DFT results

When a Cl atom (in BCl2; bonded to B, and to Si of the surface) of reacted BCl3 (split into BCl2 (on C and Si) and Cl (on Si)) on clean 4H-SiC(11-20) surface (adsorbed at a surface density of 0.93 × 10¹⁴ per cm²) is calculated with r2SCAN ΔSCF on r2SCAN+rVV10 geometries (remark: not checked against measurements; other products may be lower), the Cl 2p3/2 binding energy shift relative to Cl bonded to B in gas-phase BCl3 is -0.58 eV, the ΔBE_initial(Cl 2p3/2) vs. Cl bonded to B in BCl3(g) is 1.63 eV and the Cl 2p3/2 core-level shift minus its initial-state part, relative to Cl bonded to B in gas-phase BCl3 is -2.21 eV.
When a Cl atom (in Cl2Hf; bonded to Hf; one of 2 alike) of the adsorbed product of the step O-H* + O-HfCl3* → (O)2HfCl2* + HCl (earlier: HfCl4 binds at O-H and loses Cl as HCl) on hydroxylated α-Al2O3(0001), with 15.3 bridging OH per nm² (coverage 0.73 per nm²) is calculated with r2SCAN ΔSCF on r2SCAN+rVV10 geometries (remark: not checked against measurements; the product may have lower forms), the Cl 2p3/2 binding energy shift relative to Cl bonded to Hf in gas-phase HfCl4 is -3.46 eV, the ΔBE_initial(Cl 2p3/2) vs. Cl bonded to Hf in HfCl4(g) is -2.66 eV and the Cl 2p3/2 core-level shift minus its initial-state part, relative to Cl bonded to Hf in gas-phase HfCl4 is -0.80 eV.
When a Cl atom (bonded to Ta; Cl-Ta 2.33 Å) of intact adsorbed TaCl5 on hydroxylated m-HfO2(-111) with terminal and bridging OH coverages of 2.3 and 2.3 nm⁻² (adsorbed at a surface density of 0.76 × 10¹⁴ per cm²) is calculated with PBEsol ΔSCF on r2SCAN+rVV10 geometries (remark: not checked against measurements; a bond of the surface opens), the EB(Cl 2p3/2) minus mean EB of the 5 Cl bonded to Ta in gaseous TaCl5 is -2.33 eV.
We ran PBEsol ΔSCF on r2SCAN+rVV10 geometries on a Cl atom (bonded to W) of intact adsorbed WCl5 on clean Ir(111) (adsorbed at a surface density of 0.98 × 10¹⁴ per cm²) (remark: not checked against measurements; a charge-transfer final state, so the main line may lie higher) and found that its Cl 2p3/2 BE shift (after adding the work function of the surface without adsorbates, reference: Cl attached to H in HCl vapor) is -3.92 eV.
We ran r2SCAN ΔSCF on r2SCAN+rVV10 geometries on a Cl atom (in BCl2; bonded to B; one of 2 alike) of reacted BCl3 (split into BCl2F (with F from the slab, with no bond to the surface) and Cl (on Si)) on F/Si(111) (1 ML, one F on each top Si) (adsorbed at a surface density of 0.87 × 10¹⁴ per cm²) (remark: not checked against measurements; an idealized termination; other products may be lower) and found that its Cl 2p3/2 binding energy shift relative to Cl bonded to B in gas-phase BCl3 is -0.78 eV, its ΔBE_initial(Cl 2p3/2) vs. Cl bonded to B in BCl3(g) is 0.02 eV and its Cl 2p3/2 core-level shift minus its initial-state part, relative to Cl bonded to B in gas-phase BCl3 is -0.80 eV.
When a Cl atom (bonded to 2 Zr of the surface) of reacted SiMeCl3 (split into CH3Cl2Si (on O and Zr) and Cl (on Zr)) on bare (-111) surface of monoclinic ZrO2 (adsorbed at a surface density of 0.75 × 10¹⁴ per cm²) is calculated with r2SCAN ΔSCF on r2SCAN+rVV10 geometries (remark: not checked against measurements; other products may be lower), the core-level Cl 2p3/2 binding-energy shift (relative to Cl bonded to Si in gaseous SiMeCl3) is -2.94 eV, the initial-state part of the Cl 2p3/2 shift (relative to Cl bonded to Si in gaseous SiMeCl3) is -1.18 eV and the final-state (screening) part of the Cl 2p3/2 shift (relative to Cl bonded to Si in gaseous SiMeCl3) is -1.76 eV.
When a Cl atom (in Cl3Zr; bonded to Zr, and to La of the surface; accepting 2 H bonds from O; one of 2 alike) of the adsorbed product of the step O-H* + ZrCl4 → O-ZrCl3* + HCl on hydroxylated hexagonal La2O3(0001) (10.0 OH/nm²) (adsorbed at a surface density of 0.83 × 10¹⁴ per cm²) is calculated with PBEsol ΔSCF on r2SCAN+rVV10 geometries (remark: not checked against measurements; one of several forms of this termination; the surface is metastable, as it has a lower form; the product may have lower forms; a little less sure, as it converged slowly), the Cl 2p3/2 binding energy shift relative to Cl bonded to Zr in gas-phase ZrCl4 is -3.75 eV.